Calculated properties

Crystal; Symmetry; Theory; Average volume per atom [Å^3/atom]
TbAuAl2; Cmcm, No. 63; r²SCAN; 19
Rh31Sb; Pm-3m; r²SCAN; 14